According to r2SCAN, ScHfCu$_{2}$ in P4/mmm, tetragonal has a DOS near E$_{F}$ (about ±0.2 eV) of 0.948 states/eV per atom.
According to AM05, ThCr2Si2-type LaPd$_{2}$As$_{2}$ (+4.5% biaxial strain parallel to (001)) has a DOS near E$_{F}$ (about ±0.2 eV) of 0.339 states/eV per atom.
According to LDA, Ge2Ga2Te5 in P-3m1 (-2% biaxial strain in the (0001) plane) (remark: doubtful) has a DOS near E$_{F}$ (about ±0.2 eV) of 0.419 states/eV per atom and a strain energy of 6.397 meV atom⁻¹.
According to PBE+rVV10L, Zr4C3N in R-3m (-2.25% biaxial strain in the (0001) plane) has a DOS near E$_{F}$ (about ±0.2 eV) of 0.184 states/eV per atom, a strain energy of 22.01 meV atom⁻¹ and a half-trace of the in-plane stress tensor (compression negative) of -12.38 GPa.
At the AM05 level, MnNbPSb in P3m1, trigonal (at 2 gigapascals) shows a DOS near E$_{F}$ (about ±0.2 eV) of 0.494 states/eV per atom, a mean Fermi velocity ⟨v$_{F}$⟩ of 2.654 10⁵ m/s, a spin polarisation in the vicinity of the Fermi level of -31.07 % and a maximum site-projected spin moment of 1.918 μ_B.
According to LDA, GeGa$_{2}$Te$_{4}$ in R$\bar{3}$m, rhombohedral (at 4.5 gigapascals) has a DOS near E$_{F}$ (about ±0.2 eV) of 0.491 states/eV per atom.
According to LDA, ordered PbGe$_{0.5}$Si$_{0.5}$ in R3m, rhombohedral has a DOS near E$_{F}$ (about ±0.2 eV) of 0.520 states/eV per atom and a mean Fermi velocity ⟨v$_{F}$⟩ of 8.021 10⁵ m/s.
According to PBE, SnTiC$_{2}$ in R$\bar{3}$m, rhombohedral (-3.6% biaxial strain parallel to (0001), zero out-of-plane strain) has a DOS near E$_{F}$ (about ±0.2 eV) of 0.228 states/eV per atom, a mean Fermi velocity ⟨v$_{F}$⟩ of 5.515 10⁵ m/s, a strain energy of 50.31 meV atom⁻¹ and a half-trace of the in-plane stress tensor (compression negative) of -20.16 GPa.
At the PW91 level, a free-standing 2D crystal of LaI$_{2}$ (in-plane strain: +1.6%, biaxial) shows a DOS near E$_{F}$ (about ±0.2 eV) of 0.451 states/eV per atom, a strain energy of 5.746 meV atom⁻¹ and a mean in-plane 2D stress (positive = tensile) of 0.941 N/m.
At the PBE level, ZnTiO$_{3}$ in Pm$\bar{3}$m, cubic (at 3 gigapascals) (remark: doubtful) shows a DOS near E$_{F}$ (about ±0.2 eV) of 0.097 states/eV per atom.
At the AM05 level, PtAu$_{2}$NiSi$_{4}$ in Pm, monoclinic shows a DOS near E$_{F}$ (about ±0.2 eV) of 0.288 states/eV per atom.
At the r2SCAN level, WTeO$_{6}$ in P4/mmm, tetragonal (remark: doubtful) shows a DOS near E$_{F}$ (about ±0.2 eV) of 0.022 states/eV per atom.
At the PBEsol+D3 level, a sheet of CuSn3O4 (+1.5% uniaxial strain in its plane, at right angles to a shortest lattice vector) shows a DOS near E$_{F}$ (about ±0.2 eV) of 0.274 states/eV per atom and a maximum site-projected spin moment of 0.016 μ_B.
According to LDA, ReSTe in R3m has a DOS near E$_{F}$ (about ±0.2 eV) of 0.719 states/eV per atom and a mean Fermi velocity ⟨v$_{F}$⟩ of 3.335 10⁵ m/s.
According to PBE, CdPtAs2 in R3m (on the lattice of MgPtAs2) has a DOS near E$_{F}$ (about ±0.2 eV) of 0.545 states/eV per atom and a mean Fermi velocity ⟨v$_{F}$⟩ of 5.891 10⁵ m/s.
According to PBE, TiW2 in Cmmm (-1.5% biaxial strain in the (001) plane) has a DOS near E$_{F}$ (about ±0.2 eV) of 0.930 states/eV per atom, a strain energy of 8.273 meV atom⁻¹ and a half-trace of the in-plane stress tensor (compression negative) of -5.365 GPa.